DFT results

hybrid DFT (HSE06) run on Mg12In3Bi (P4/mmm), neutral Bi-on-Mg antisite (BiMg) (site 5 of 5), 32-atom supercell, elemental reference states (remark: doubtful: it includes the strain energy of another functional's geometry) finished: formation energy = 0.18 eV
DFT (PBEsol) run on Y6AlTe2 (P-62m), neutral Te self-interstitial (Te_i), 27-atom supercell, elemental reference states finished: formation energy = -0.39 eV
PET-MAD-S 1.6 (machine-learned potential) run on MgAu6Ag (P-6m2), neutral interstitial H (H_i), 24-atom supercell, elemental reference states finished: formation energy = 0.77 eV
r²SCAN+SOC run on ZrPtAl (P-62c), neutral interstitial Xe (Xe_i), 36-atom supercell, elemental reference states (remark: doubtful: it includes the strain energy of another functional's geometry) finished: formation energy = 11.01 eV
DFT (r2SCAN) run on TaNb7AsP7 (P2), neutral Ta-on-Nb antisite (TaNb) (site 1 of 5), 32-atom supercell, elemental reference states finished: formation energy = 0.17 eV
SG4 run on Hf4Ru7Ge6 (Im-3m), neutral Ru-on-Hf antisite (RuHf), 34-atom supercell, elemental reference states (remark: doubtful: it includes the strain energy of another functional's geometry) finished: formation energy = 3.84 eV
PET-OMat-S (machine-learned potential) run on YZr2Co9 (R3m), neutral Zr vacancy (16-fold site), 36-atom cell, from the pure elements finished: formation energy = 2.45 eV
DFT (PBEsol) run on Zr8Ge2C3N3 (P-3m1), neutral Ge vacancy, 48-atom cell, from the pure elements finished: formation energy = 2.48 eV
DFT (r2SCAN) run on BaNi2SnSb (P4/nmm), neutral vacancy on the Sb sublattice (VSb), 30-atom supercell, elemental reference states finished: formation energy = 2.17 eV
mBEEF run on Mo7Cr (R-3m), neutral Mo vacancy (site 1 of 3), 32-atom cell, Cr-rich (remark: doubtful: it includes the strain energy of another functional's geometry) finished: formation energy = 3.24 eV
MACE-MPA-0 (machine-learned potential) run on HfNiAuAl (P-3m1), neutral vacancy on the Au sublattice (VAu), 32-atom supercell, elemental reference states finished: formation energy = 1.56 eV
vdW-DF3-opt1 run on Sc6WSb2 (P31m), neutral vacancy on the Sb sublattice (VSb), 27-atom supercell, elemental reference states (remark: doubtful: it includes the strain energy of another functional's geometry) finished: formation energy = 3.93 eV
DFT (r2SCAN) run on YWN3 (Cmcm), neutral W self-interstitial (W_i), 30-atom supercell, elemental reference states finished: formation energy = 4.78 eV
PET-OMat-S (machine-learned potential) run on HfRh6Al5 (C2/m), neutral vacancy on the Al sublattice (VAl) (site 2 of 3), 36-atom supercell, elemental reference states finished: formation energy = 2.24 eV
DFT (r2SCAN) run on TiGe3O8 (P2/m), neutral Ge-on-Ti antisite (GeTi), 48-atom supercell, elemental reference states finished: formation energy = 4.71 eV
hybrid DFT (HSE06) run on HfZr3O8 (C222), neutral vacancy on the Zr sublattice (VZr) (site 1 of 2), 36-atom supercell, elemental reference states finished: formation energy = 18.69 eV
rVV10 run on SnHfNb2S8 (P2/m), neutral vacancy on the Nb sublattice (VNb) (site 1 of 2), 24-atom supercell, elemental reference states (remark: doubtful: the cell, or its vacuum, may be too small for this result) finished: formation energy = 4.42 eV
MS-PBEl run on Ba2MgAl3Ge4 (P-4m2), neutral vacancy on the Ge sublattice (VGe) (site 3 of 3), 30-atom supercell, elemental reference states (remark: doubtful: it includes the strain energy of another functional's geometry) finished: formation energy = 2.01 eV
hybrid DFT (HSE06) run on NiAgAl2 (P4/mmm), neutral Ni-on-Ag antisite (NiAg), 32-atom supercell, elemental reference states (remark: doubtful: it includes the strain energy of another functional's geometry) finished: formation energy = -0.69 eV
DFT (PBEsol) run on Cd5ZnSe6 (P3m1), neutral Zn-on-Se antisite (ZnSe) (site 5 of 6), 36-atom supercell, elemental reference states (remark: doubtful) finished: formation energy = 3.86 eV
TM run on Hf3RhCo2 (P4/mmm), neutral Co-on-Hf antisite (CoHf) (8-fold site), 24-atom supercell, elemental reference states (remark: doubtful: it includes the strain energy of another functional's geometry) finished: formation energy = 1.96 eV
DFT (PBEsol) run on CrMnRuSb (F-43m), neutral Mn-on-Sb antisite (MnSb), 32-atom supercell, elemental reference states (remark: doubtful) finished: formation energy = 0.16 eV
r²SCAN+D3(BJ) run on Sb3Se4 (R-3m), neutral vacancy on the Se sublattice (VSe) (6-fold site), 49-atom supercell, Se-rich conditions finished: formation energy = -1.13 eV
SevenNet-l3i5 (machine-learned potential) run on Zr6NO2 (Pnnm), neutral N self-interstitial (N_i), 36-atom supercell, elemental reference states finished: formation energy = -2.99 eV